DFT results

PBEsol run on low-cristobalite SiO2(101) (single-silanol coverage: 4.9 nm⁻²), band of the Hf-O stretch of OH bonded to Hf (mixed with the bend of OH bonded to Hf; the 2nd highest in wavenumber of 3 such; one mode per cell) at the reacting site after the step O-HfCl(OH)2* + H2O → O-Hf(OH)3* + HCl (earlier: HfCl4 binds at O-H and loses Cl as HCl, then H2O replaces the grafted group's Cl with OH, releasing HCl (twice)), 1.6 nm² per periodic cell (remark: such values missed their lab check in r2SCAN+rVV10; the product may have lower forms) finished: harmonic wavenumber = 618 cm-1